Simulation summary

Q: What does hybrid DFT (HSE06) give for rhombohedral Nb2Co3Cu in R-3m, no. 166 (remark: doubtful: the cells may be in different spin or electronic states, so their differences needn't come from the stated change)?
A: The lowest ω_opt(Γ) (< 0 if imaginary) is -67.36 cm-1.

Q: What does OFR2 give for rhombohedral LuInSe2 in R3m, no. 160 (+1% biaxial strain in the (0001) plane)?
A: The calculated smallest direct gap is 1.641 eV.

Task: estimate the AM05 result for NiAs-type magnesium selenide (+1.5% biaxial strain in the (0001) plane).
Answer: cell volume per atom 21.3 Å^3/atom

Task: estimate the QSGW result for tetragonal NaBaTeF in P4/nmm, no. 129.
Answer: calculated smallest direct gap 4.731 eV